* m-ZrO2, F_O-Cl_O associate, charge -1, spin 1/2, on the O site with 3 Zr at a mean 2.09 Å and the O site with 3 Zr at a mean 2.09 Å, about C1 symmetry, nucleus: O with 4 Zr at 2.10 to 2.29 Å, 2.1 Å from the atom with the most spin: DD-PBE0 on HSE06 geometries (remark: this charge is never the stable one) isotropic hyperfine parameter a for ¹⁷O 0.53 MHz, anisotropic ¹⁷O hyperfine coupling constant b (A∥ = a + 2b) -6.63 MHz, electric quadrupole interaction constant eQV_zz/h of O-17 0.43 MHz, ∫(ρ↑ − ρ↓) dV over the atom's Voronoi cell 0.073 electrons
* α-Al2O3 [#167], Ga_Al-C_O associate, charge +3, spin 1/2, about C1 symmetry, nucleus: O with 3 Al at 1.84 to 1.96 Å and 1 Ga at 1.91 Å, 2.58 Å from the atom with the most spin: PBEsol on HSE06 geometries isotropic hyperfine parameter a for ¹⁷O -14.5 MHz, anisotropic ¹⁷O hyperfine coupling constant b (A∥ = a + 2b) -9.87 MHz, electric quadrupole interaction constant eQV_zz/h of O-17 3.01 MHz, ∫(ρ↑ − ρ↓) dV over the atom's Voronoi cell 0.058 electrons
* HfO2 [#29], H_i-Ta_Hf associate, charge -1, spin 1/2, about C1 symmetry, nucleus: O with 1 Ta at 2.13 Å and 3 Hf at 2.19 to 2.25 Å, 2.13 Å from the atom with the most spin: HSE06 (remark: the electron may be partly the host's own) isotropic hyperfine parameter a for ¹⁷O 0.69 MHz, anisotropic ¹⁷O hyperfine coupling constant b (A∥ = a + 2b) -4.34 MHz, electric quadrupole interaction constant eQV_zz/h of O-17 1.76 MHz, electric field gradient asymmetry parameter 0.28, ∫(ρ↑ − ρ↓) dV over the atom's Voronoi cell 0.036 electrons, p-orbital spin population in the atom's PAW sphere 0.009 electrons